DFT results

[DFT (r2SCAN)] Ta2Cr3Mn (R-3m): nearest-neighbour Cr–Cr distance = 2.41 Å, nearest-neighbour Cr–Mn distance = 2.47 Å, nearest-neighbour Ta–Mn distance = 2.83 Å
[DFT (r2SCAN)] NaHg2AcF8 (P2/m): formation energy relative to the convex hull = 66 meV/atom, atomization energy per atom = 3.81 eV per atom, density = 7.15 g/cc, SOC-corrected formation energy = -2.747 eV per atom
[r2SCAN+U] CoFe3V2(PO4)6 (P1): volume magnetization μ0M = 0.027 T
[r2SCAN+U+rVV10] FeWO4Cl (P4/nmm): bulk-to-shear modulus ratio = 2.49, P-wave velocity VP = 3.77 km s⁻¹, shear wave velocity = 1.93 km s⁻¹, Debye sound velocity vD = 2.16 km s⁻¹, Debye temperature = 254 K, minimum lattice thermal conductivity κ_min = 0.66 W/m·K